Calculated properties

a 6-layer stack of MoS2 in AbA BcB CaC AbA CaC BcB stacking (sites lettered from the bottom, anions in capitals) was studied in optB86b-vdW (remark: not checked against measurements; this method probably binds layers somewhat too strongly), where its interlayer E_bind (per interface) equals 25.24 meV/Å².